Simulation summary

- CrMnAs (P4/nmm): HSE06 calculated band gap 0.0 eV
- Ca2LaZn2Si2 (R-3m): r2SCAN+rVV10 resistivity times mean free path along worst axis 36.6 ×10⁻¹⁶ Ω m²
- KCeGaS<sub>4</sub> (P2<sub>1</sub>/m): HSE06 calculated band gap 1.3 eV
- Ag<sub>5</sub>CoF<sub>8</sub> (I-4): r2SCAN+U gap slope with pressure 4.9 meV/GPa, calculated gap slope with log volume -0.27 eV, calculated least direct gap slope with log volume -0.74 eV, log moment slope with log volume 0.01, hydrostatic bulk modulus 54.7 GPa
- Ca<sub>2</sub>MgF<sub>6</sub> (P4<sub>2</sub>/mnm): r2SCAN bulk modulus 81 GPa
- Y<sub>2</sub>CoZn<sub>3</sub> (Cm): r2SCAN shear modulus 31.1 GPa, Young's modulus 81.3 GPa, Poisson ratio 0.31, density 6.27 g/cm³, hydrostatic bulk modulus 70.1 GPa, universal anisotropy index 0.19
- Hf8Rh3Ag (P4/mmm): r2SCAN electrons per atom (filled shells, Hf 5d) 3.0, band centre from the Fermi level (filled shells, Hf 5d) -1.89 eV, electrons per atom (filled shells, Rh 4d) 8.3, band centre from the Fermi level (filled shells, Rh 4d) -3.17 eV, electrons per atom (filled shells, Ag 4d) 9.7, band centre from the Fermi level (filled shells, Ag 4d) -5.38 eV
- C<sub>3</sub>HClS<sub>3</sub> (P2<sub>1</sub>/c): r2SCAN+rVV10 electron density of states mass 2.7 m_e, effective density of conduction states at 300 K 1.1e+20 per cm³, distance to the next conduction band 0.00 eV, hole mass 4.7 m_e, hole density of states mass 6.1 m_e, effective density of valence states at 300 K 3.8e+20 per cm³